1. SrPbTi2O6 [P4/mmm, #123], (001) biaxial strain, ε = +2%: r2SCAN meta-GGA (remark: doubtful) conduction-band effective mass 0.70 m₀
2. In2AlGaSe2Te2, atomically thin sheet: SCAN conduction-band effective mass 0.20 m₀
3. indium niobate [Cmmm, #65], constrained to the BiNbO4 lattice: DFT (PBEsol) conduction-band effective mass 0.42 m₀
4. SnCdS2, atomically thin sheet: vdW-DF-cx conduction-band effective mass 0.38 m₀
5. LaZnPO [P4/nmm, #129]: DFT-LDA conduction-band effective mass 0.24 m₀
6. Ga3AlO6 [Cm], -3.6% uniaxial strain along [010]: DFT (PBE) conduction-band effective mass 0.27 m₀
7. vacancy-ordered double perovskite rubidium hexachlorostannate, -3% [110] uniaxial strain: AM05 conduction-band effective mass 0.54 m₀
8. tin dioxide [C2/c, #15]: optB88-vdW conduction-band effective mass 0.28 m₀ [observed: SnO2 (P42/mnm): electron mass = 0.3 m_e (density-of-states)]